Simulation summary

compound	symmetry	theory	bandwidth of hyperbolic dispersion [eV]	average interband ε₂ between 800 and 2500 nm
ordered PdIn0.75Ga0.25	P4/mmm	r2SCAN	0.00	9.0